crystal  space group  system  theory  remark  CBM depth below vacuum [eV]
ZrTi3N4Cl4  Cmm2  sheet, 1 layer  PBE+D3(BJ)  doubtful  5.8